Task: estimate the PBE result for In2Au2O3S3 in C2, #5.
Answer: calculated band gap 0.28 eV

Q: What does LDA give for CdGa2Se4 in Fd-3m (on the lattice of CdAl2Se4)?
A: The calculated direct band gap is 0.529 eV.
As measured, unstrained CdGa2Se4 (I-4) has a smallest direct gap of 2.43 eV (optical absorption).

Q: What does rigid-ion Morse (force field) give for Mg3CoSi2O8 in Pmc21?
A: The volume is 10.6 Å³/atom.

Q: What does PBEsol give for MgZnO2 in Cm (+1.5% biaxial strain in the (001) plane, other dimensions held)?
A: The energy difference ΔE with respect to the unstrained lattice is 4.437 meV per atom and the half-trace of the in-plane stress tensor (compression negative) is 4.155 GPa.